Computed values

MS-B86bl gives a neutral missing W atom in W2Ir9Ni [#123] (relative to the pure elements, supercell of 48 atoms) (remark: doubtful: it includes the strain energy of another functional's geometry) a defect formation energy of 3.68 eV.
DFT (PBEsol) gives Ag2In4AsPTe4 [#21] (remark: doubtful: it relaxed to a cell whose proportions differ from the given one's by over 8%) a calculated band gap of 0.00 eV.
DFT (r2SCAN) gives Au2Bi3 [#194] a lattice constant a of 4.844 Å, a lattice constant c of 13.52 Å, a density of 12.34 g/cm³, a mean distance to the nearest neighbour of 2.939 Å and a shortest distance between two atoms of 2.831 Å.
HISS gives the (11-20) face of PtNi2Cu3 [#156] (slab thickness = 5.2 Å) (remark: doubtful) a work function of 4.41 eV.
LAK predicts that a neutral missing As atom (site 4 of 5) in GaAl5As5Sb [#6] (periodic cell with 48 atoms) has a calculated widest gap near the Fermi level of 0.377 eV and a calculated gap between filled and empty levels of 0.377 eV.
DFT (r2SCAN) predicts that Sn-site Zr in Ba2SnBiO6 [#225] (site fraction 1/4) has a substitution energy of -5.15 eV.
hybrid DFT (HSE06) predicts that Sb4In2Se7SCl2 [P1] (remark: doubtful: it includes the strain energy of another functional's geometry) has an energy of mixing from Sb2InSe4Cl and Sb2InS4Cl in the C2/m structure of 13.34 meV/atom.
MACE-MPA-0 (machine-learned potential) gives Rb4Ag2PAs [#38] an energy of formation of -0.33 eV per atom.
r2SCANh gives Ag2AlGaSe4 [#7] a calculated band gap of 2.00 eV.
hybrid DFT (HSE06) gives the (11-20) surface of SrAg2Te2 [P-3m1] (13.9 Å film) a surface energy of 0.35 J/m².
MACE-MPA-0 (machine-learned potential) gives the (11-20) face of AcScTeO6 [#149] (slab thickness = 10.7 Å) a surface energy of 1.10 J/m².
DFT (PBEsol) predicts that a neutral missing Fe atom in LaMnFeSi2 [#119] (periodic cell with 25 atoms) has a density of states within about 0.4 eV of the Fermi level of 0.794 states/eV per atom, a spin polarisation near the Fermi level of -25.63 %, a net spin moment of the cell of 13.22 μB and a largest spin moment on one atom of 2.134 μB.